DFT results

Q: What does LAK on r2SCAN geometries give for a Zn atom (bonded to 4 O; to 3 O without the defect; 2.62 Å from the defect) at interstitial H (charge +1; as a hydroxyl; nearest metals Zn at 2.3 Å, Zn at 2.6 Å, Zn at 2.6 Å, Zn at 2.7 Å and Ga at 2.8 Å) in amorphous InGaZnO4 (a-InGaZnO4) (remark: such values missed their lab check; a learned potential made the glass)?
A: The zinc-67 quadrupolar coupling C_Q is -29.2 MHz.